Calculated properties

1. ZrTaS in P4/nmm: r2SCAN bulk modulus 115 GPa
2. V2Ti3Si3 in P6_3/mcm: r2SCAN bulk modulus 161 GPa